crystal & symmetry & case & theory & energy relative to the unstrained cell [meV/atom] & mean in-plane stress, positive in tension [GPa] \\
\hline
Ge$_3$Si$_3$N$_8$ & No. 174 & biaxially strained by +1.2% in the (0001) plane & DFT-PBE & 4.492 & 5.309 \\